DFT results

[r2SCAN] Ti8W17Al7 [Fm-3m], (111) surface: surface energy = 2.45 J/m2
[r2SCAN] orthorhombic NiIr (010) [No. 62]: surface energy = 2.18 J/m2
[r2SCAN] orthorhombic Nb6CoGa3 (122) [No. 38]: surface energy = 2.22 J/m2
[r2SCAN] orthorhombic MnFe2B (101) [No. 62]: surface energy = 2.51 J/m2
[r2SCAN] rhombohedral BaNi4O8 (01-18) [No. 166]: surface energy = 0.77 J/m2
[r2SCAN] tetragonal CuAl3As2Se2 (001) [No. 115] (remark: may be polar): surface energy = 1.13 J/m2
[r2SCAN] rhombohedral SrThO3 (01-12) [No. 161] (remark: may be polar): surface energy = 1.01 J/m2
[r2SCAN] ramsdellite TiO2 [Pnma], (100) surface: surface energy = 0.65 J/m2 [measured: TiO2 (rutile, P42/mnm): mean surface energy 2.2 J/m² (calorimetry)]